Calculated properties

## corkite (Fe3H6O14PPbS)
r2SCAN+U results
mean Fe spin moment together with the spin it induces in its surroundings: 5 μB

## Cu6SnY12 (space group Im-3, #204)
r2SCAN meta-GGA results
interstitial electron count per f.u.: 1.18

## CdGaBO4 (space group I-4)
r2SCAN meta-GGA results
first-neighbor distance r(B–O): 1.48 angstrom
first-neighbor distance r(Ga–O): 1.84 angstrom
first-neighbor distance r(Cd–O): 2.20 angstrom

## BaCo2GeAs (space group I4mm)
r2SCAN meta-GGA results
mean Ba Bader volume: 26.1 Å³
mean Co Bader volume: 13.9 Å³
mean Ge Bader volume: 22.6 Å³
mean As Bader volume: 23.2 Å³

## Al4La3Zn4 (space group Immm, #71)
r2SCAN meta-GGA results
La 5d orbital occupancy per atom: 2.4
occupied La 5d band centre relative to E_F: -1.79 eV
La 4f orbital occupancy per atom: 0.1
occupied La 4f band centre relative to E_F: -1.32 eV
Zn 3d orbital occupancy per atom: 9.9
occupied Zn 3d band centre relative to E_F: -7.33 eV

## Pd4Sb4Sr3 (space group Immm, #71)
r2SCAN+rVV10 results
ε_1 at 633 nm: -1.8
absorptive part ε_2 of the complex permittivity for 633 nm light: 9.1

## CoNiRhV (space group Pmmm, #47)
r2SCAN meta-GGA results
shear modulus G: 125 GPa
Young's modulus of elasticity: 315 GPa
Poisson's ratio σ: 0.26
calculated density: 9.45 g/cm3
bulk modulus: 215 GPa
universal anisotropy index A^U: 0.72

## AsK2Te2 (space group Pnma, #62)
r2SCAN+rVV10 results
electron effective mass m_e* along the b direction: 0.22 mₑ
effective electron mass in the a direction: 1.1 mₑ
conduction-band effective mass along c: 2.3 mₑ

## Br2Eu2S (space group R-3m, #166)
HSE06 hybrid DFT results
calculated lowest direct bandgap: 1.94 eV

## SbSe4Zr (space group C2/m, #12)
r2SCAN+rVV10 results
absorptive part of the interband relative permittivity at 0.5 eV: 1.3
absorptive part of the interband relative permittivity at 0.75 eV: 3.1
absorptive part of the interband relative permittivity at 1 eV: 6.4
absorptive part of the interband relative permittivity at 1.25 eV: 4.3
absorptive part of the interband relative permittivity at 1.5 eV: 5.5
absorptive part of the interband relative permittivity at 2 eV: 8.3

## IrF3 (space group C2/m)
r2SCAN+rVV10 results
first-neighbor distance r(Ir–F): 2.02 angstrom

## Ge2Rh4Y (space group Pnma, #62)
r2SCAN meta-GGA results
mean Y Bader volume: 13.4 Å³
mean Rh Bader volume: 17.3 Å³
mean Ge Bader volume: 13.1 Å³

## AsGe3La2Pd4 (space group P-4m2, #115)
r2SCAN meta-GGA results
stiffness coefficient c11: 155 GPa
stiffness coefficient c12: 80.7 GPa
stiffness coefficient c13: 103 GPa
stiffness coefficient c33: 152 GPa
stiffness coefficient c44: 37.0 GPa
stiffness coefficient c66: 27.6 GPa

## Ba5Ag6 (space group Cmmm)
r2SCAN meta-GGA results
stiffness coefficient c11: 43.1 GPa
stiffness coefficient c12: 19.0 GPa
stiffness coefficient c13: 19.3 GPa
stiffness coefficient c22: 30.7 GPa
stiffness coefficient c23: 16.4 GPa
stiffness coefficient c33: 37.6 GPa

## Ag4BaSr3 (space group Pm, #6)
r2SCAN meta-GGA results
remark: metallic, and in good metals electrons carry most of the heat
B/G ratio: 2.05
longitudinal sound velocity: 2.99 km s⁻¹
transverse elastic wave velocity v_t: 1.63 km s⁻¹
average elastic wave velocity v_m: 1.82 km s⁻¹
characteristic Debye temperature Θ: 169 K
minimum lattice thermal conductivity: 0.34 W m-1 K-1

## NdBO3 (space group Pnma)
r2SCAN meta-GGA results
shear modulus G: 58.2 GPa
Young's modulus of elasticity: 151 GPa
Poisson's ratio σ: 0.30
calculated density: 5.74 g/cm3
bulk modulus: 120 GPa
universal anisotropy index A^U: 0.72

## trirutile O6Ta2V
r2SCAN+U results
magnitude of the V spin magnetic moment with spin-orbit coupling: 2.15 μB

## AsF6Li (space group R-3, #148)
r2SCAN meta-GGA results
mean Li Bader volume: 3.0 Å³
mean As Bader volume: 5.0 Å³
mean F Bader volume: 14.0 Å³

## SrZn2F6 (space group P-31m)
r2SCAN meta-GGA results
valence-band separation E_v1 − E_v2: 0.00 eV

## CuLi4Mn3O16P4 (space group Pm, #6)
r2SCAN+U results
formation enthalpy: -2.42 eV per atom

## CuLa2O6Ti (space group P21/c, #14)
r2SCAN meta-GGA results
remark: elastically unstable
calculated density: 6.54 g/cm3

## BiGeO6Ti (space group P-31c, #163)
r2SCAN meta-GGA results
ε_1 at 633 nm: 5.9
absorptive part ε_2 of the complex permittivity for 633 nm light: 2.9

## FePt2 (space group P63/mmc, #194)
r2SCAN meta-GGA results
calculated E_g (with SOC): 0.00 eV

## C15H14BrNO (space group P-1, #2)
r2SCAN+rVV10 results
CBM effective mass: 4.90 mₑ

## Br3NRa3 (space group C2/m, #12)
r2SCAN+rVV10 results
average Ra Bader charge: 1.47 e
average N Bader charge: -1.89 e
average Br Bader charge: -0.84 e

## Nb5Sn2Ti (space group P-4m2, #115)
r2SCAN meta-GGA results
mean Ti spin moment together with the spin it induces in its surroundings: 1.18 μB

## P5Pd5Sr4 (space group Cmcm, #63)
r2SCAN meta-GGA results
PDOS(E_F) of strontium 4d orbitals per eV per atom of Sr: 0.24
PDOS(E_F) of palladium 4d orbitals per eV per atom of Pd: 0.27
PDOS(E_F) of phosphorus 3p orbitals per eV per atom of P: 0.44

## CsF7HI (space group P-1, #2)
r2SCAN meta-GGA results
first-neighbor distance r(H–F): 1.00 angstrom
first-neighbor distance r(I–F): 1.87 angstrom
first-neighbor distance r(Cs–F): 2.96 angstrom

## SrLa2In6 (space group P6/mmm)
r2SCAN meta-GGA results
principal component of the electric field gradient at the strontium site: 1.01 ×10²¹ V/m²
asymmetry parameter of the electric field gradient at Sr: 0.00
magnitude of e²qQ/h at the Sr site: 7.41 MHz
maximum strontium nuclear quadrupole resonance (NQR) frequency: 1.24 MHz
principal component of the electric field gradient at the lanthanum site: -1.65 ×10²¹ V/m²
asymmetry parameter of the electric field gradient at La: 0.00

## Ca5Sn4 (space group C2/m, #12), 119Sn Mössbauer resonance
r2SCAN meta-GGA results
average isomer shift relative to CaSnO3 or SnO2: 1.94 mm/s

## N2NbO2Ta (space group C2/m, #12)
HSE06 hybrid DFT results
calculated lowest direct bandgap: 3.13 eV
calculated E_g (with SOC): 3.05 eV
calculated lowest direct bandgap including spin-orbit interaction: 3.13 eV

## F7PaTl3 (space group Cm, #8)
r2SCAN shifted to the HSE06 gap results
static refractive index n(0): 1.74
ε_inf: 3.03
real part of the complex refractive index at 589 nm: 1.82
long-wavelength Δn: 0.058
birefringence value (Δn) at λ = 589 nm: 0.118
direct absorption onset at α = 1 μm⁻¹: 2.05 eV